Simulation summary

formula, symmetry, case, method, remark, result
4H-SiC, P63mc, "B on C's site next to interstitial O, 4H polytype, charge -1, Cs symmetry, local vibrational mode: the 2nd highest of 2", r2SCAN, may lie within the host's longitudinal optical band, Δω_harm (¹¹B→¹⁰B at defect B) 24.3 cm-1; harmonic ¹⁶O → ¹⁸O isotope shift for the defect O atom -7.1 cm-1
t-phase HfO2 (P42/nmc) with 6.25% In (cation-site basis) and 1.56% compensating O vacancies (O-site basis), -, "epitaxially strained to the (111) plane of the polar phase at -2% biaxial strain, in its own lowest-energy orientation, single Hf30In2O63 SQS", r2SCAN+rVV10, "this method missed its lab check; the tetragonal cell is distorted, and is tetragonal only on average", "mean static dielectric constant at fixed strain 21.5; static ε^S_33 in the film frame, fourfold axis at ~55° to the film normal 17.6; smallest principal component of the clamped static dielectric tensor 16.0; middle eigenvalue of the static dielectric tensor at fixed strain 19.6; greatest principal value of the static relative permittivity tensor at zero strain change 29.1"
scission of the Si-N bond of Si(NHSiH3)2(NH2)-NH2 (a Si3N4 model cluster) by OH⁻ in aqueous solution, -, "3 extra explicit H2O, [etchant] = 1 M, associative pathway", PBE0-D3(BJ)/SMD//B3LYP-D4, "this method missed its lab check; in ωB97M-V/SMD it lies below a neighboring minimum, so is no barrier from that side", "TS2 free energy referenced to the free reactants (H-transfer step, T = 25 °C) 36.0 kJ mol⁻¹; G_rel of the 3rd TS (Si-N bond-breaking step, T = 25 °C, zero at isolated reactants) 15.3 kJ mol⁻¹"
cubic tungsten, "Im-3m, no. 229", "Cl_i migration, P_HCl = P_H2 = 1 bar, hypothetical dilute solution with compound formation suppressed", RPBE + harmonic transition-state theory on rescaled r2SCAN geometries and vibrations, not checked against measurements, common logarithm of the permeability coefficient in atoms per metre per second at 100 °C -110.5; common logarithm of the permeability coefficient in atoms per metre per second at 400 °C -53.8; common logarithm of the permeability coefficient in atoms per metre per second at 800 °C -27.4
clean (110) surface of RuAl, -, "surface Ru atom (bonded to H, 6 Al and 4 Ru; level with the adsorbate-free surface's top heavy atom) beside reacted SiH2 (split into SiH (on Ru) and H (on Ru)), adsorption density 1.00 nm⁻²", PBEsol ΔSCF on r2SCAN+rVV10 geometries, "its lab check passed, but had no case like this; other products may be lower", Ru 3d5/2 chemical shift referenced to the substrate's own Ru 3d5/2 line -0.07 eV
C54-titanium disilicide, -, "O_i migration, path: the lowest for long-range travel along one line", r2SCAN, a rival form or path lies close; not checked against measurements, "activation volume for migration (positive when the barrier increases with pressure) 2.3 Å^3; slope of migration energy vs. tensile biaxial strain in the (001) plane -123 meV/%; strain sensitivity of the diffusion (migration) barrier, ∂E_m/∂ε, uniaxial stress along [100], tension positive -22 meV/%"
conversion of adsorbed NH3 and adsorbed fluorine into adsorbed NH2 and adsorbed HF on Ru(0001), -, -, rev-vdW-DF2, -, transition-state N–H bond length for the bond being broken 1.57 angstrom; transition-state H–F distance for the bond being formed 1.03 angstrom; magnitude of the TS imaginary frequency with the slab atoms held fixed 262 cm-1; net Bader charge on the adsorbate in the activated complex -0.48 e; zero-point energy correction to the forward activation energy -0.11 eV
the gas-phase dissociative electron attachment e⁻ + Si(nPr)Cl2 → Si(nPr)Cl⁻ + Cl, -, -, r2SCAN-D4//ωB97X-D3(BJ), not checked against measurements, thermochemical onset at 0 K 2.59 eV
single Mo atom adsorbed on Mo(211), -, -, r2SCAN+rVV10, the slab's magnetism may be an artefact, d_min(adatom–Mo) at the saddle point of the lowest-energy hopping path 2.34 angstrom; height above the topmost atom of the clean surface at the saddle point of the lowest-barrier hop 1.05 angstrom; atoms-in-molecules (AIM) charge at the saddle point of the minimum-barrier hop -0.15 e; magnitude of the adatom's Hirshfeld magnetic moment (spin only) at the easiest hop's transition state 0.06 μB
BCl3 adsorbed on α-cristobalite SiO2(101) with 2.4 OSiMe3 and 2.4 OH per nm², -, "coverage 0.61 per nm², reacted: split into BCH3Cl2 (with CH3 from the surface, unbound) and Cl (on Si), 1 B-Cl bond opened", ωB97M-V//r2SCAN+rVV10, not checked against measurements; one of several forms of this termination; other products may be lower, reactive adsorption energy from the gas (negative if exothermic) -1.06 eV
cyclo[CH2CH2CH2CH2CHCH] adsorbed on Cu(111), -, -, optB88-vdW//rev-vdW-DF2, the same calculation in rev-vdW-DF2 missed its lab check on binding energies, "ΔG_ads (harmonic approximation, 200 °C, 10 Pa) 0.47 eV; ΔG_ads (harmonic approximation, 300 °C, 10 Pa) 0.70 eV; ΔG_ads (harmonic approximation, 400 °C, 10 Pa) 0.94 eV"
TaHCl3⁻ + H dissociation channel of electron attachment to an isolated TaH2Cl3 molecule, -, -, ωB97M-V//ωB97X-D3(BJ), not checked against measurements, thermochemical onset at 0 K 0.76 eV
bare TiN(100), -, "H2O adsorbed on a full inhibitor layer of acetic acid (bound by AcOH → C2H3O2* + ½ H2; 5.6 per nm²), 1.78 nm² cell, gas at 10 Pa", transition-state theory on optB88-vdW//r2SCAN+rVV10, r2SCAN+rVV10 missed its lab check on layers' densities and losses, "log10 of the fractional coverage of physisorbed or chemisorbed intact molecules in equilibrium with the gas at 250 °C, not counting reactions -5.3"
dissociation CoF* → Co* + F* on Co/Si-terminated CoSi(100), -, -, rev-vdW-DF2, the saddle has no imaginary mode on a rigid slab, transition-state Co–F bond length for the bond being broken 2.62 angstrom; net Bader charge on the adsorbate in the activated complex -0.99 e; zero-point energy correction to the forward activation energy -0.01 eV
a-InGaZnO (In:Ga:Zn = 4:2:3), -, "O atom (bonded to 3 In and 1 Zn at 1.95 to 2.28 Å), quenched, defect-free, sample ID 3", HSE06 on r2SCAN geometries, such values missed their lab check; a learned potential made the glass, C_Q(¹⁷O) -2.23 MHz
amorphous Si3N4 with 4.3 NH2 and 4.3 NH per nm², -, "inhibitor layer of chlorotrimethylsilane (bound by SiMe3Cl + H* → SiC3H9* + HCl), 1.16 nm² cell", ωB97M-V//r2SCAN+rVV10, r2SCAN+rVV10 missed its lab check on layers' densities and losses; one patch of a glass that a learned potential made; the slab has a lower form; this layer may not form, "differential adsorption reaction energy per molecule, 0 → 0.9 molecules/nm² (negative = exothermic) 0.04 eV; differential adsorption reaction energy per molecule, 0.9 → 1.7 molecules/nm² (negative = exothermic) 0.06 eV"
Si vacancy (V_Si) near the interface of SiO2 with the polar basal faces of 4H-SiC, -, "z = 3.2 Å on the 4H-SiC side of interface 1 (Si-face (0001) 4H-SiC against SiO2), bonded to 4 C atoms", r2SCAN, one site in one model; a metastable level in HSE06; the defect moves or rebonds away from this site; the same calculation in HSE06 missed its lab check, "ε(+1/0) − E_VBM, 4H-SiC 1.60 eV; ε(0/-1) − E_VBM, 4H-SiC 0.83 eV"
cubic indium phosphide, "F-43m, no. 216", "H occupying an interstitial site at an APB on the (110) plane, after shear displacement parallel to the boundary plane, starting from the ideal structure, defect charge q = +1", r2SCAN, not checked against measurements, minimum segregation energy over the fault sites (E_seg < 0 when bound) -0.447 eV
Al-substituted polar orthorhombic Hf0.5Zr0.5O2 with Al on 6.25% of cation sites and 1.56% of the O sites vacant to compensate it, -, "(111) layer under equibiaxial strain of -1%, one Hf15Zr15Al2O63 special quasi-random cell, domain-wall-free polarization reversal through the tetragonal phase", LDA, the same calculation in r2SCAN+rVV10 missed its lab check; the tetragonal structure is distorted; real films switch at far lower fields, "E_c (intrinsic, max. path slope, forward) 13.4 MV/cm; intrinsic coercive field from max. dE/dP along the path, backward switching 6.4 MV/cm"
the gas-phase ligand exchange AlF3 + Al(C2H5)3 → Al(C2H5)F2 + Al(C2H5)2F, -, -, collision theory for hard spheres 5 Å across, "not checked against measurements; no saddle was found, and the real rate may be far lower; the pair may be trapped as a complex", "log10 k_∞ at 100 °C (upper limit, k_∞ in cm³ molecule⁻¹ s⁻¹) -9.5; log10 k_∞ at 200 °C (upper limit, k_∞ in cm³ molecule⁻¹ s⁻¹) -9.4; log10 k_∞ at 300 °C (upper limit, k_∞ in cm³ molecule⁻¹ s⁻¹) -9.4; log10 k_∞ at 400 °C (upper limit, k_∞ in cm³ molecule⁻¹ s⁻¹) -9.4"
polar o-ZrO2 with 6.25% of the cations replaced by Ti, -, "film orientation (111), biaxial strain 0%, alloy model: one Zr30Ti2O64 SQS, domain state: single, tensor axes: 1 = long axis, 3 = P direction from the fluorite reference", r2SCAN+rVV10, not checked against measurements, C44 84 GPa; C55 78 GPa; C66 121 GPa
am-In2O3, -, "O atom (bonded to 4 In; 2.63 Å from the defect) at an O vacancy (charge +2; the missing O was bonded to 4 In; nearest metals In at 2.0 Å, In at 2.4 Å, In at 2.5 Å, In at 2.7 Å and In at 3.2 Å)", HSE06 on r2SCAN geometries, such values missed their lab check; a learned potential made the glass; includes a lasting rearrangement of the glass, C_Q(¹⁷O) 2.07 MHz
a-InGaZnO (In:Ga:Zn = 1:3:2), -, "O atom (bonded to 2 Ga and 1 Zn; 3.09 Å from the defect) at an O vacancy (charge 0; the missing O was bonded to 3 Ga; nearest metals Ga at 1.4 Å, Ga at 1.6 Å, Ga at 3.3 Å, Zn at 3.3 Å and Zn at 3.3 Å)", LAK on r2SCAN geometries, such values missed their lab check; a learned potential made the glass, C_Q(¹⁷O) 4.31 MHz
gaseous Cu(acac)(CNMe)⁻, -, "doublet, anion of: (acetylacetonato)(methyl isocyanide)copper", ωB97X-D3(BJ), the ion is at best metastable, charge on the Cu atom from Hirshfeld population analysis (HPA) 0.26 e; net Hirshfeld charge on the acetylacetonato ligand -0.64 e; Hirshfeld charge on the methyl isocyanide ligand -0.62 e; integrated spin density on the Cu atom (Hirshfeld partitioning) 0.16; Hirshfeld spin population on the acetylacetonato ligand 0.02; Hirshfeld spin population on the methyl isocyanide ligand 0.83
lone tin adatom on suspended monolayer 1H-MoSe2 with one Mo vacancy and its entire first Se coordination shell of six atoms also vacant, -, relaxed adsorption geometry, r2SCAN+rVV10, -, Q_B(Sn) -0.19 e; local magnetic moment on the Sn atom from Hirshfeld partitioning 0.04 μB; net magnetic moment (spin) 2 μB; r_min(Sn–Mo) 3.04 angstrom
unsupported 6-cation-layer (001) slab cleaved from ferroelectric o-ZrO2 (Pca21), -, "1 N on O sites at the positive face and as many added H⁺ at the negative face per 27 Å² cell, polar c axis", one-shot HSE06 on r2SCAN+rVV10 orbitals and geometries, not checked against measurements; sensitive to the arrangement of H; the k-mesh can miss a band edge, ionization energy at the positive polar face 8.06 eV; ionisation energy at the polarisation's negative face 6.71 eV; electron affinity (positive polarization face) 3.69 eV; EA (negative polar face) 2.35 eV; calculated band gap (counting any surface states) 4.37 eV
reaction 3 MoCl4(g) + 1/2 Si2Cl6(g) + 15/2 H2(g) → Mo3Si(s) + 15 HCl(g), -, -, ωB97M-V with measured sublimation enthalpies and rev-vdW-DF2's formation energy of the solid, this method missed its lab check, reaction enthalpy at 298 K -0.82 eV
unsupported 6-cation-layer (010) slab cleaved from ferroelectric o-Hf0.5Zr0.5O2 (Pca21), -, "bare slab strained biaxially to -1.5%, with c as the polar axis and Hf planes alternating with Zr planes", r2SCAN+rVV10, not checked against measurements, "fraction of the bulk polar displacement present at the slab centre, along the bulk polar direction 106 %; in-plane polar displacement of cations relative to anions at the film centre (magnitude) 0.321 angstrom; mid-film cation–anion polar displacement (out-of-plane magnitude) 0.000 angstrom"
"Si0.5Ge0.5(100)-(2×1), with one H on each dimer atom", -, "etch step (*Ge)2(*SiH)GeH + F(g) → (*Ge)2(*SiH)Ge• + HF(g) (F• taking H), 1.22 nm² cell", HSE06-D3(BJ)//r2SCAN+rVV10 with a ωB97M-V cluster correction, not checked against measurements; one random arrangement of the alloy, reaction energy ΔE_r (free reactants → free products) -2.78 eV; ΔE_rxn from isolated reactants to adsorbed products (before desorption) -2.95 eV; E_des of the gaseous product 0.17 eV
metathesis reaction RuCl2(CO)3 + AlH3 → RuHCl(CO)3 + AlH2Cl in the gas phase, -, -, r2SCAN-D4//ωB97X-D3(BJ), not checked against measurements, Δ_rH(298 K) -141.5 kJ mol⁻¹
"a-InGaZnO4 (low density, 5.24 g/cc)", -, "O atom (bonded to 2 In and 2 Ga; 3.19 Å from the defect) at an O vacancy (charge +2; the missing O was bonded to 1 In and 2 Ga; nearest metals Ga at 1.9 Å, Ga at 2.2 Å, In at 2.7 Å, Ga at 3.2 Å and Zn at 3.5 Å)", r2SCAN, such values missed their lab check; a learned potential made the glass, C_Q(¹⁷O) 2.83 MHz; η (EFG) 0.45
amorphous In-Ga-O with In:Ga = 2:1, -, "In atom (neighbours O at 2.14, 2.14, 2.18, 2.23, 2.30 and 2.55 Å; nearest metal Ga at 3.12 Å), quenched, defect-free, sample ID 1", LAK ΔSCF on r2SCAN geometries, not checked against measurements; a learned potential made the glass, XPS chemical shift ΔE_b of the In 3d level relative to its mean in the defect-free film -0.06 eV